Computed values

When tetrakis(tert-butoxo)hafnium adsorbed on a full inhibitor layer of acetylacetone (enol) (bound by Hacac + OH* → C5H7O2* + H2O; 3.3 per nm²), less one molecule per cell, on amorphous HfO2 with 6.7 OH per 100 Å² of surface (surface cell area 1.19 nm²) is calculated with transition-state theory on ωB97M-V//r2SCAN+rVV10 (remark: not checked against measurements; crowded by its periodic images; one patch of a glass that a learned potential made; with estimated vibrations), the Arrhenius activation energy of molecular desorption at 250 °C is 0.95 eV, the log10 of the rate constant for non-dissociative desorption in s⁻¹ at 150 °C is 9.5 and the log10 of the rate constant for non-dissociative desorption in s⁻¹ at 250 °C is 11.7.
We ran transition-state theory on HSE06-D3(BJ)//r2SCAN+rVV10 on (dimethylamino)trimethylsilane adsorbed on (101) face of α-cristobalite (SiO2) bearing 4.9 single silanol groups per square nanometer (surface cell area 1.63 nm²) (remark: not checked against measurements) and found that its Arrhenius activation energy of molecular desorption at 250 °C is 0.96 eV, its log10 of the rate constant for non-dissociative desorption in s⁻¹ at 150 °C is 6.6, its log10 of the rate constant for non-dissociative desorption in s⁻¹ at 250 °C is 8.8, its log10 of the rate constant for non-dissociative desorption in s⁻¹ at 350 °C is 10.3 and its log10 of the rate constant for non-dissociative desorption in s⁻¹ at 450 °C is 11.3.
When RuO4 adsorbed on a full inhibitor layer of butylamine (bound by BuNH2 → C4H10N* + ½ H2; 2.5 per nm²) on bare ruthenium(0001) (surface cell area 1.57 nm²) is calculated with transition-state theory on r2SCAN+rVV10 (remark: not checked against measurements; with estimated vibrations), the Arrhenius activation energy of molecular desorption at 250 °C is 5.29 eV, the log10 of the attempt frequency for molecular desorption in s⁻¹ at 250 °C is 17.7, the log10 of the rate constant for non-dissociative desorption in s⁻¹ at 150 °C is -45.3, the log10 of the rate constant for non-dissociative desorption in s⁻¹ at 250 °C is -33.3 and the log10 of the rate constant for non-dissociative desorption in s⁻¹ at 350 °C is -25.1.
When methoxo(methyl)bis(methylcyclopentadienyl)hafnium adsorbed on amorphous Si3N4 with surface densities of 4.3 NH2 and 4.3 NH per nm² (surface cell area 1.16 nm²) is calculated with transition-state theory on ωB97M-V//r2SCAN+rVV10 (remark: not checked against measurements; one patch of a glass that a learned potential made; the slab has a lower form), the Arrhenius activation energy of molecular desorption at 250 °C is 1.06 eV, the log10 of the rate constant for non-dissociative desorption in s⁻¹ at 150 °C is 7.0, the log10 of the rate constant for non-dissociative desorption in s⁻¹ at 250 °C is 9.5, the log10 of the rate constant for non-dissociative desorption in s⁻¹ at 350 °C is 11.1 and the log10 of the rate constant for non-dissociative desorption in s⁻¹ at 450 °C is 12.2.
We ran transition-state theory on rev-vdW-DF2//r2SCAN+rVV10 on TiCl4 adsorbed on pristine (100) surface of TiN (surface cell area 1.16 nm²) (remark: not checked against measurements) and found that its Arrhenius activation energy of molecular desorption at 250 °C is 3.73 eV, its log10 of the rate constant for non-dissociative desorption in s⁻¹ at 150 °C is -25.9, its log10 of the rate constant for non-dissociative desorption in s⁻¹ at 250 °C is -17.4, its log10 of the rate constant for non-dissociative desorption in s⁻¹ at 350 °C is -11.7 and its log10 of the rate constant for non-dissociative desorption in s⁻¹ at 450 °C is -7.5.
When trimethoxy(phenyl)silane adsorbed on amorphous Al2O3 with 7.2 OH per 100 Å² of surface (surface cell area 2.22 nm²) is calculated with transition-state theory on rev-vdW-DF2//r2SCAN+rVV10 (remark: not checked against measurements; one patch of a glass that a learned potential made; the slab has a lower form), the Arrhenius activation energy of molecular desorption at 250 °C is 1.35 eV, the log10 of the rate constant for non-dissociative desorption in s⁻¹ at 150 °C is 4.8, the log10 of the rate constant for non-dissociative desorption in s⁻¹ at 250 °C is 7.9, the log10 of the rate constant for non-dissociative desorption in s⁻¹ at 350 °C is 10.0 and the log10 of the rate constant for non-dissociative desorption in s⁻¹ at 450 °C is 11.5.
When trichloro(cyclopentadienyl)hafnium adsorbed on a full inhibitor layer of butanethiol (bound by BuSH → C4H9* + S* + ½ H2; 2.7 per nm²), less one molecule per cell, on bare tungsten(110) (surface cell area 1.48 nm²) is calculated with transition-state theory on r2SCAN+rVV10 (remark: not checked against measurements; with estimated vibrations), the Arrhenius activation energy of molecular desorption at 250 °C is 1.76 eV, the log10 of the attempt frequency for molecular desorption in s⁻¹ at 250 °C is 18.7, the log10 of the rate constant for non-dissociative desorption in s⁻¹ at 150 °C is -2.3, the log10 of the rate constant for non-dissociative desorption in s⁻¹ at 250 °C is 1.7 and the log10 of the rate constant for non-dissociative desorption in s⁻¹ at 350 °C is 4.4.
We ran transition-state theory on optB88-vdW//r2SCAN+rVV10 on bis(acetylacetonato)dioxomolybdenum adsorbed on model native oxide of W: a-WO3, 4.1 OH nm⁻² (surface cell area 1.46 nm²) (remark: not checked against measurements; one patch of a glass that a learned potential made) and found that its Arrhenius activation energy of molecular desorption at 250 °C is 1.59 eV, its log10 of the rate constant for non-dissociative desorption in s⁻¹ at 150 °C is 0.7, its log10 of the rate constant for non-dissociative desorption in s⁻¹ at 250 °C is 4.4, its log10 of the rate constant for non-dissociative desorption in s⁻¹ at 350 °C is 6.8 and its log10 of the rate constant for non-dissociative desorption in s⁻¹ at 450 °C is 8.5.